DFT results

Q: What does HSE give for O3TiV (R-3, rhombohedral)?
A: The maximum absolute local magnetic moment on V (atomic-sphere integration) is 2.08 μB.

Q: What does r²SCAN give for Co2Mg2Sn (P4/mbm, tetragonal)?
A: The Co 3d partial density of states at the Fermi level per eV per Co atom is 1.18, the Sn 5s partial density of states at the Fermi level per eV per Sn atom is 0.062 and the Sn 5p partial density of states at the Fermi level per eV per Sn atom is 0.43.

Task: estimate the r²SCAN result for Ag6CaSr2 (P6/mmm, hexagonal).
Answer: reflectivity (450 nm) 66 %, reflectivity (550 nm) 66 %, reflectivity (633 nm) 66 % and reflectivity (650 nm) 65 %

Q: What does r²SCAN give for C4Ca3O12Pb (R32, rhombohedral)?
A: The shortest C–O bond length is 1.29 Å, the shortest Ca–O bond length is 2.31 Å and the shortest Pb–O bond length is 2.59 Å.

Task: estimate the HSE result for AsSbSr2Zn (Cmc21, orthorhombic).
Answer: calculated energy band gap 0.7 eV

Q: What does r²SCAN+rVV10 give for C19H14Cl2O3 (P21, monoclinic)?
A: The mean C Bader volume is 10.1 Å³, the mean H Bader volume is 6.2 Å³, the mean O Bader volume is 16.9 Å³ and the mean Cl Bader volume is 29.3 Å³.

Task: estimate the r²SCAN+rVV10 result for Cr3RbTe5 (C2/m, monoclinic).
Answer: Bader partial charge averaged over Rb sites 0.79 e, Bader partial charge averaged over Cr sites 1.01 e and Bader partial charge averaged over Te sites -0.77 e

Q: What does r²SCAN give for Au8Ca3Pd (R3m, rhombohedral)?
A: The shortest Au–Au bond length is 2.76 Å, the shortest Ca–Au bond length is 3.07 Å and the shortest Pd–Au bond length is 3.07 Å.

Task: estimate the r²SCAN+rVV10 shifted to the HSE06 gap result for BeBrI (Ima2, orthorhombic).
Answer: refractive index for 589 nm light polarised parallel to the a-axis 1.96, index of refraction along b at a wavelength of 589 nm 1.90 and refractive index at 589 nm for light polarized along c 1.90

Q: What does r²SCAN give for CoIrLa4 (Cmmm, orthorhombic)?
A: The EFG tensor eigenvalue Vzz for Co is -5.58 ×10²¹ V/m², the EFG asymmetry parameter η at the Co site is 0.63, the absolute value of the nuclear quadrupole coupling constant of cobalt is 56.6 MHz and the highest nuclear quadrupole resonance frequency of cobalt is 11.6 MHz.

Task: estimate the HSE result for Br8CaMn2Rb (P-3, trigonal).
Answer: calculated energy gap for one spin direction 5.60 eV

Q: What does r²SCAN+rVV10 give for C8H4N2O2 (P21/c, monoclinic)?
A: The EFG tensor eigenvalue Vzz for O is 13.7 ×10²¹ V/m², the EFG asymmetry parameter η at the O site is 0.24, the absolute value of the nuclear quadrupole coupling constant of oxygen is 8.47 MHz, the highest nuclear quadrupole resonance frequency of oxygen is 2.51 MHz, the EFG tensor eigenvalue Vzz for N is -7.74 ×10²¹ V/m² and the EFG asymmetry parameter η at the N site is 0.05.

Task: estimate the r²SCAN result for Mg2MnN4Nb (P2/m, monoclinic).
Answer: EFG tensor eigenvalue Vzz for Mn 2.95 ×10²¹ V/m², EFG asymmetry parameter η at the Mn site 0.20, absolute value of the nuclear quadrupole coupling constant of manganese 23.5 MHz, highest nuclear quadrupole resonance frequency of manganese 7.00 MHz, EFG tensor eigenvalue Vzz for Nb -9.35 ×10²¹ V/m² and EFG asymmetry parameter η at the Nb site 0.20

Q: What does r²SCAN give for B2Co3Tm (P6/mmm, hexagonal)?
A: The number of electrons in occupied 5d states per Tm atom is 2.3, the normalized first moment of the occupied Tm 5d projected density of states about EF is -2.92 eV, the number of electrons in occupied 3d states per Co atom is 7.8, the normalized first moment of the occupied Co 3d projected density of states about EF is -2.13 eV, the number of electrons in occupied 2p states per B atom is 2.6 and the normalized first moment of the occupied B 2p projected density of states about EF is -4.00 eV.

Task: estimate the r²SCAN+rVV10 result for Bi2S8Sn5 (P-3m1, trigonal).
Answer: interband ε2 at 3 eV 24 and interband ε2 at 5 eV 6.8

Q: What does r²SCAN give for Ir2Mg4Sr (P42/mnm, tetragonal)?
A: The product of resistivity and electron mean free path along the least favourable axis is 21.0 ×10⁻¹⁶ Ω m².